Ta (space group #136), interstitial sulfur atom, p(H2S) = p(H2) = 1 bar, assuming no compound formation / r2SCAN meta-GGA (remark: not checked against measurements; beyond the dilute limit, so only a formal value) / log10 of the sulfur solubility (atoms per host atom) at 100 °C 2.5 / log10 of the sulfur solubility (atoms per host atom) at 400 °C -0.1 / log10 of the sulfur solubility (atoms per host atom) at 800 °C -1.2
Mo2C (space group Pbcn), interstitial S, S takes a site of C and pushes that atom out, under 1 bar of S2, if no compound forms / RPBE on rescaled r²SCAN geometries (remark: not checked against measurements; the lowest interstitial has a host atom off its site, which may take a high barrier to reach; in the undisturbed crystal it would dissolve less, bind to vacancies more strongly and perhaps move faster) / log10 of the sulfur solubility (atoms per host atom) at 100 °C -41.4 / log10 of the sulfur solubility (atoms per host atom) at 400 °C -25.2 / log10 of the sulfur solubility (atoms per host atom) at 800 °C -17.6